Simulation summary

When Y<sub>3</sub>Ni<sub>4</sub>Ga<sub>4</sub> (Immm, #71) is calculated with DFT-r2SCAN, the heat of formation is -0.60 eV per atom. We ran Boltzmann equation in r2SCAN on Mg<sub>2</sub>InSbN<sub>4</sub> (Pmn2<sub>1</sub>, #31) and found that its r2SCAN BTE coherent share of κ<sub>lat</sub> at 300 K is 0.24 %, its ratio of maximum to minimum directional lattice thermal conductivity at 300 K from the Boltzmann transport equation with the r2SCAN functional is 1.64, its worst-direction phonon thermal conductivity k<sub>ph</sub> at 300 K (Boltzmann transport, r2SCAN) is 37.24 W/m-K, its average frequency-normalised phonon linewidth at 300 K (Boltzmann transport, r2SCAN) is 0.43 %, its average lattice thermal conductivity at 300 K from the Boltzmann transport equation with r2SCAN is 48.78 W/m-K and its r2SCAN orientationally averaged lattice thermal conductivity κ<sub>lat</sub> for 20 nm grains at 300 K is 6.51 W/m-K. When Zn<sub>5</sub>Te<sub>4</sub>S (Imm2, #44) (temperature: 900, bands: hse06, doping: 19) is calculated with r2SCAN's bands fitted to HSE06's (with spin-orbit coupling), the band gap (+) or band overlap (−) of the band structure used, in HSE06 with SOC is 1.81 eV. When Sc<sub>2</sub>Co<sub>3</sub>Ga<sub>5</sub> (Ibam, #72) is calculated with DFT-r2SCAN, the D<sub>calc</sub> is 6.84 g cm⁻³, the E<sub>hull</sub> (compound itself excluded from the hull) is 47 meV/atom, the cohesive energy is 4.06 eV per atom and the total DOS at the Fermi energy is 0.35 per eV per atom. When spinel CoGa<sub>2</sub>O<sub>4</sub> is calculated with DFT-HSE06 (remark: without scattering by spins), the lattice contribution to the a-axis thermal conductivity at 300 K (HSE06 + BTE) is 24.71 W/m-K, the b-axis lattice thermal conductivity at 300 K (HSE06, phonon BTE) is 24.71 W/m-K, the lattice thermal conductivity along the c axis at 300 K (BTE, HSE06) is 24.71 W/m-K, the HSE06-BTE average κ<sub>lat</sub> at 300 K with no isotope scattering is 24.85 W/m-K and the lattice thermal conductivity along the most conductive direction at 300 K from the Boltzmann transport equation with HSE06 is 24.71 W/m-K. Experimentally, it has a thermal conductivity of 13.4 W/(m K) (spinel, single crystal, 298 K). When Sr<sub>2</sub>RuTaO<sub>6</sub> (P4/mmm, #123) is calculated with DFT-r2SCAN, the mean atomic volume is 12.7 Å³/atom. We ran DFT-r2SCAN on Lu<sub>2</sub>BeO<sub>4</sub> (Pnma, #62) and found that its ion-clamped dielectric constant (r²SCAN) is 3.60. We ran DFT-HSE06 on CdIn<sub>4</sub>As<sub>4</sub>Se (Cm, #8) and found that its theoretical bandgap energy is 0.58 eV.